| formula | symmetry | functional | remark | result | experiment |
|---|---|---|---|---|---|
| tetragonal O<sub>9</sub>P<sub>2</sub>Zr<sub>2</sub> | No. 87 | r2SCAN | - | computed E<sub>g</sub> (direct) 5.53 eV | - |
| tetragonal Cl<sub>2</sub>Mn | No. 136 | r2SCAN+U+rVV10 | - | computed E<sub>g</sub> (direct) 4.04 eV | - |
| orthorhombic CsFeOSe | No. 46 | r2SCAN | - | computed E<sub>g</sub> (direct) 1.65 eV | - |
| tetragonal Cl<sub>5</sub>CrTl<sub>3</sub> | No. 100 | r2SCAN+U+rVV10 | - | computed E<sub>g</sub> (direct) 2.77 eV | - |
| cryolite-type F<sub>6</sub>K<sub>3</sub>Y | No. 14 | HSE06 | - | computed E<sub>g</sub> (direct) 8.96 eV | - |
| MnCO3·H2O | P21/c | r2SCAN+U+rVV10 | - | computed E<sub>g</sub> (direct) 4.35 eV | - |
| orthorhombic MnO | No. 31 | r2SCAN+U | - | computed E<sub>g</sub> (direct) 0.98 eV | - |
| orthorhombic NNbO<sub>3</sub>Sr<sub>2</sub> | No. 36 | HSE06 | - | computed E<sub>g</sub> (direct) 2.46 eV; theoretical density 5.30 g cm⁻³ | - |
| AgAu2I3 | C2/m | HSE06 | - | computed E<sub>g</sub> (direct) 2.93 eV | - |
| monoclinic Fe<sub>3</sub>O<sub>4</sub> | No. 11 | r2SCAN+U | - | computed E<sub>g</sub> (direct) 0.80 eV | - |
| LiMoS2 | P-1 | HSE06 | - | computed E<sub>g</sub> (direct) 1.63 eV | - |
| tetragonal CdIn<sub>2</sub>Se<sub>4</sub> | No. 121 | HSEsol | - | computed E<sub>g</sub> (direct) 1.60 eV; theoretical density 5.57 g cm⁻³; formation energy with respect to competing phases -24 meV atom⁻¹ | CdIn2Se4 (tetragonal pseudocubic, P-42m): density = 5.54 g/cm³; CdIn2Se4 (β): smallest direct gap = 1.49 eV (300 K, absorption) |
| tetragonal B<sub>2</sub>CuLiSe<sub>4</sub> | No. 82 | HSE06 | - | computed E<sub>g</sub> (direct) 2.61 eV; theoretical density 4.92 g cm⁻³ | - |
| Bi₂AlS₄Br | C2/m | HSE06+D3 | - | computed E<sub>g</sub> (direct) 2.46 eV; theoretical density 6.08 g cm⁻³; formation energy with respect to competing phases 10 meV atom⁻¹ | - |
| trigonal O<sub>9</sub>SeZr<sub>3</sub> | No. 147 | r2SCAN+rVV10 | - | computed E<sub>g</sub> (direct) 5.04 eV | - |
| tetragonal N<sub>2</sub>SrZr | No. 129 | HSE06 | - | computed E<sub>g</sub> (direct) 2.35 eV; theoretical density 5.09 g cm⁻³; formation energy with respect to competing phases -93 meV atom⁻¹ | - |
| PbI2 | I4/mmm | PBE | - | computed E<sub>g</sub> (direct) 1.61 eV | PbI2 (P-3m1): band gap = 2.3 eV |
| monoclinic Li<sub>2</sub>O<sub>3</sub>Si | No. 15 | HSE06 | - | computed E<sub>g</sub> (direct) 7.64 eV | - |
| ErYN₂ | R-3m | HSE06 | 4f levels left out | computed E<sub>g</sub> (direct) 1.43 eV | - |
| orthorhombic Br<sub>2</sub>OV | No. 44 | HSE06+D3 | - | computed E<sub>g</sub> (direct) 2.93 eV; theoretical density 4.56 g cm⁻³ | - |
| KNa(N3)2 | P2/m | PBE0 | - | computed E<sub>g</sub> (direct) 6.53 eV; theoretical density 1.77 g cm⁻³ | - |
| rhombohedral CdLi<sub>2</sub>Te<sub>5</sub>Y<sub>2</sub> | No. 160 | HSE06 | - | computed E<sub>g</sub> (direct) 2.03 eV; theoretical density 5.01 g cm⁻³; formation energy with respect to competing phases 27 meV atom⁻¹ | - |
| monoclinic AcBa<sub>2</sub>NbO<sub>6</sub> | No. 14 | HSE06 | - | computed E<sub>g</sub> (direct) 4.74 eV | - |
| Tl₂AuNbO₄ | Cm | HSE06 | - | computed E<sub>g</sub> (direct) 2.68 eV | - |
| tetragonal CdCsLiSe<sub>2</sub> | No. 131 | r2SCAN | - | computed E<sub>g</sub> (direct) 2.18 eV | - |
| orthorhombic Cl<sub>3</sub>CsPb | No. 74 | HSE06 | - | computed E<sub>g</sub> (direct) 3.00 eV | - |
| tetragonal AlBe<sub>2</sub>CuSe<sub>4</sub> | No. 121 | HSE06 | - | computed E<sub>g</sub> (direct) 3.09 eV | - |
| Re3SiAs6 | Fmm2 | HSE06 | - | computed E<sub>g</sub> (direct) 1.61 eV | - |
| rhombohedral B<sub>2</sub>Bi<sub>2</sub>O<sub>3</sub>Te<sub>3</sub> | No. 155 | HSE06 | - | computed E<sub>g</sub> (direct) 1.69 eV | - |
| tetragonal GeHgRb<sub>2</sub>Te<sub>4</sub> | No. 121 | HSE06 | - | computed E<sub>g</sub> (direct) 1.33 eV | - |
| trigonal Pb<sub>3</sub>SeTe<sub>2</sub> | No. 164 | HSE06 | - | computed E<sub>g</sub> (direct) 1.01 eV | - |
| S2O7I3Cl3 | P1 | HSE06 | - | computed E<sub>g</sub> (direct) 2.59 eV | - |